Calculated properties

Formula & Symmetry & System & Theory & Remark & Calculated widest gap in the density of states around EF [eV] & Calculated ε(lowest unoccupied) − ε(highest occupied) [eV] \\
\hline
layered LiCoO2 & R-3m & neutral Li interstitial, 28-atom cell & vdW-DF-C09 & doubtful: the moment doesn't fit the electron count, so bands are partly filled on this k-mesh & 0.822 & 0.000 \\
Mg₂GeSiO₆ & R3 & - & HSE06@PBE & - & 6.553 & 6.553 \\